DFT results

In2TeS5 [P-1, No. 2] was studied in r²SCAN+rVV10, where its energy of formation equals -0.4 eV/atom.